First-principles data

According to rev-vdW-DF2, the reaction WCl6* + H* → WCl5* + HCl* on W(110) (remark: this method missed its lab check; only an estimate, as no saddle converged; further bonds break past the saddle) has an E_act vs. separately adsorbed reactants of 0.51 eV.

At the LC-ωPBE-D3(BJ)/SMD//B3LYP-D4 level, the aqueous cleavage of the Al-O bond of Al(OH)2(H2O)-OSi(OH)3 (a cluster model of a silicate of Al) by two HF (3 additional explicit water molecules, 1 M preassociated etchant, incoming ligand binds to the metal first) (remark: this method missed its lab check; includes the metal's uptake of water; the metal may hold too few waters; forms with a further bridge, which can be much lower, were left out) shows a G_rel of the product complex (25 °C, reference: infinitely separated reactants) of -74.7 kJ/mol.

According to PBEsol at r2SCAN's lattice, a pair made of Al replacing Ge and Si replacing Ge (Al_Ge–Si_Ge) in α-quartz GeO2 (P3121) (charge -1, C1 symmetry, local vibrational mode: the 2nd highest of 11, mostly of atoms other than the defect's Si and Al) (remark: its lab check passed, but had no case like this; may lie within the host's longitudinal optical band) has a harmonic wavenumber of 977 cm^-1.

At the LAK on r2SCAN geometries level, an O atom (bonded to 2 In and 2 Zn; 2.21 Å from the defect) at an O vacancy (charge +2; the missing O was bonded to 2 In and 2 Zn; nearest metals Zn at 2.1 Å, In at 2.2 Å, In at 2.3 Å, Zn at 2.4 Å and Zn at 3.2 Å) in amorphous In-Ga-Zn oxide (In:Ga:Zn = 5:1:6) (remark: such values missed their lab check; a learned potential made the glass) shows a ¹⁷O quadrupole coupling constant (C_Q) of 3.48 MHz.

At the DFT-r2SCAN level, an O atom (bonded to 3 In and 1 Zn; 3.19 Å from the defect) at an O vacancy (charge +2; the missing O was bonded to 2 In and 2 Zn; nearest metals Zn at 2.0 Å, In at 2.2 Å, Zn at 2.3 Å, In at 2.4 Å and In at 3.6 Å) in indium zinc oxide (amorphous, 2 In per 1 Zn) (remark: such values missed their lab check; a learned potential made the glass; includes a lasting rearrangement of the glass) shows a ¹⁷O quadrupole coupling constant (C_Q) of 3.57 MHz and an EFG asymmetry parameter η of 0.83.

According to r2SCAN+rVV10, the ligand transfer F* + TiCl4 → Cl* + TiFCl3, which hands Cl to a top Ca atom (originally bonded to 7 F) on (111) facet of CaF2 (lateral cell area of 1.52 nm²) has a chlorine-calcium distance in the transition-state geometry, for the bond that forms of 3.42 Å, a titanium-fluorine distance in the transition-state geometry, for the bond that forms of 1.89 Å, a titanium-chlorine distance in the transition-state geometry, for the bond that breaks of 2.34 Å, a length of the shortest of 3 scissile F-Ca bonds in the transition-state geometry of 2.26 Å, a F–Ca separation at the saddle point (longest of 3 bonds broken in the reaction) of 4.45 Å and a lower bound on the imaginary-mode wavenumber of the transition state of 31 cm^-1.

At the r2SCAN on r2SCAN+rVV10 geometries level, the reaction Mg-O + HCl → Mg-Cl + H-O of one molecule with one Mg-O bond in a-MgSiO3 (site: one bond selected for low TS energy, length: 3.71 Å, attacked Mg neighbours: 5 O, leaving O neighbours: 2 Si + 1 Mg, angles to the bond at O: 66°, 116°, 143°) (remark: the same calculation in r2SCAN+rVV10 missed its lab check on reaction energies; a learned potential made the glass; other bonds change too; the search is unsure in glasses with a metal; the molecule falls apart with no barrier; the attacked bond doesn't fully break; counted from a lower form of the glass) shows a reaction energy ΔE referenced to the isolated molecule and the bare glass, negative if favorable of -0.52 eV.

At the LC-ωPBE-D3(BJ)/SMD//B3LYP-D4 level, the aqueous cleavage of the In-O bond of [In(OH)3-OSi(OH)3]⁻ (a cluster model of a silicate of In) by HF (3 further explicit waters, etchant at 1 mol/L, a path on which the metal first binds the new group) (remark: this method missed its lab check; the metal has fewer neighbors than in many solids, so may react far more easily than its film; the metal may hold too few waters; ωB97M-V's barriers on metals are below measured ones; forms with a further bridge, which can be much lower, were left out) shows a ΔG‡(25 °C, largest rise from reactants or any earlier minimum) of 25.9 kJ/mol and a log10 of the reaction rate per bond in 1/s from the Eyring equation at 25 °C with 1 M etchant of 8.3.

According to DFT-r2SCAN, a Si vacancy near the interface of HfO2/SiO2 on Si(001) (3.0 Å into the Si from interface 1, the upper (001) face of Si against SiO2) (remark: one site in one model; shallow levels aren't counted; a nearby site is lower; a lower state of another sort isn't counted) has a stable charge state at the Si VBM of 1 e and a q at E_F = E_CBM of Si of -2 e.

At the PBEsol on r2SCAN geometries level, an Ca atom inserted into amorphous Ga2O3 (net charge +2, Fermi energy at midgap, cell average over ground-state sites) (remark: not checked against measurements; a learned potential made the glass) shows a solution energy with bulk calcium as the reference state of -5.72 eV and a formation energy with μ_Ca set to the energy of an isolated Ca atom of -7.83 eV.

According to r2SCAN on r2SCAN+rVV10 geometries, a Cl atom (bonded to Si) of intact adsorbed SiHCl3 on bare TiO2 anatase (101) surface (surface coverage 0.86 nm⁻²) (remark: at best metastable, as a reacted form is lower) has a Bader effective charge of chlorine in the ground state of -0.73 e, a Bader atomic charge q(Cl) in the core-hole final state, hole charge counted of 0.05 e and a ΔN_Bader of the adsorbate (core-hole state minus ground state, overestimates charge transfer) of 0.08.

At the DFT-r2SCAN level, an O atom (bonded to 1 In and 2 Ga; 2.76 Å from the defect) at an O vacancy holding two H (charge 0; as two H on metals; the missing O was bonded to 1 In, 1 Ga and 1 Zn; nearest metals Zn at 2.1 Å, Ga at 2.2 Å, In at 2.6 Å, Ga at 2.8 Å and Zn at 3.1 Å) in amorphous In-Ga-Zn oxide (In:Ga:Zn = 1:4:1) (remark: not checked against measurements; a learned potential made the glass; with the core hole its sign may differ) shows an initial-state O 1s core-level binding energy shift relative to the O average in the defect-free film of 0.22 eV and an initial-state O 1s core-level binding energy shift relative to the same atom in the defect-free structure of 0.07 eV.

At the CCSD(T)//ωB97X-D3(BJ) level, the gas-phase dissociative electron attachment e⁻ + Mg(OH)(Me-amd) → Mg(Me-amd) + OH⁻ (Me-amd: N,N'-dimethylacetamidinato) (remark: not checked against measurements) shows a thermochemical threshold E_th(0 K) of 3.20 eV.

According to DFT-PBEsol, N atoms dispersed at random in the lattice interstices of cubic CoSi (P213) (c = 3.1/100 per lattice site, FM starting guess) has a d_min(N–N) of 2.82 Å, a d_min(N–Co) of 1.81 Å, a d_min(N–Si) of 1.69 Å, a d_min(Co–Co) of 2.47 Å, a d_min(Co–Si) of 2.15 Å and a d_min(Si–Si) of 2.37 Å.

According to DFT-HSE06, N/F anion-codoped Pca21 Hf0.5Zr0.5O2, N on 3.12% and F on 3.12% of the anion sublattice (at zero stress, single quasirandom Hf16Zr16O60N2F2 supercell without domain walls, tensor axes: 1 long axis, 3 along P (P = 0 in fluorite)) (remark: not checked against measurements) has a piezoelectric tensor component d33 of -1.0 pm/V, a piezoelectric tensor component d31 of -3.9 pm/V, a piezoelectric tensor component d32 of -1.9 pm/V, a piezoelectric tensor component d15 of -3.7 pm/V, a piezoelectric tensor component d24 of 5.7 pm/V and a substrate-clamped piezoelectric response d33,f along c of -2.59 pm/V.

According to optB88-vdW//rev-vdW-DF2, C2H5 adsorbed on Rh(111) precovered with 1.9 (MeCp) per nm² (1.57 nm² cell) (remark: the same calculation in rev-vdW-DF2 missed its lab check on clean surfaces) has a formation energy (reference species: CH4(g), H2(g)) of 0.93 eV.